First-principles data

At the DFT-LDA level, Ba4PPt [P2/m] (remark: doubtful: it includes the strain energy of another functional's geometry) shows a formation energy per atom of -0.67 eV per atom.
According to PET-OMat-S (machine-learned potential), ZnCN2 (zinc cyanamide) [I-4m2] has an elastic constant C44 of 12.57 GPa, a Poisson's ratio (Voigt–Reuss–Hill average) of 0.384, an aggregate compressional wave velocity VP of 5.792 km s⁻¹, a S-wave velocity of the polycrystalline material of 2.515 km s⁻¹ and a θD^el of 355.3 K.
At the r²SCAN level, Ti3HfC3N [Amm2] shows a mean atomic volume of 10.6 Å³ per atom.
At the HSE level, PdF3 (palladium trifluoride) [R-3c] (applied [1-100]–[11-20] shear of +1.8%) shows a DOS near EF (about ±0.2 eV) of 0.349 states/eV per atom.
According to PET-OMat-S (machine-learned potential), AlGeMg6 [P4/mmm] has an elastic constant C44 of 20.19 GPa, a Poisson's ratio (Voigt–Reuss–Hill average) of 0.293, an aggregate compressional wave velocity VP of 5.237 km s⁻¹, a S-wave velocity of the polycrystalline material of 2.835 km s⁻¹ and a θD^el of 343.7 K.
At the GGA-PBEsol level, AgIn2LaMg3 [P-4m2] shows an aggregate compressional wave velocity VP of 4.215 km s⁻¹, a S-wave velocity of the polycrystalline material of 2.461 km s⁻¹ and a θD^el of 280.2 K.
According to GGA-PBEsol, Al4As3In2N3 [P3m1] (remark: without LO-TO splitting) has a maximum zone-center phonon frequency (no LO-TO splitting) of 697 cm^-1.
According to r²SCAN, Cs3HgRb3Te3Zn2 [Imm2] has a direction-averaged optical dielectric constant of 5.655 and a direction-averaged n(0) of 2.378.
At the mBJ level, MgO4Sc2 [R3m] shows a me* of 1.31 mₑ.
According to TM, Al4CuO8Sc [R3m] has a formation energy per atom of -2.78 eV per atom.
According to r²SCAN, AlAsIn2N2 [P3m1] has a cell length a of 3.649 Å, a length of lattice vector c of 18.19 Å, a volumetric mass density of 5.690 g/cm^3 and a mean NN distance of 2.117 Å.
At the r²SCAN+rVV10 level, BiNi4P3Te4 [P3m1] shows a calculated band gap of 0.00 eV.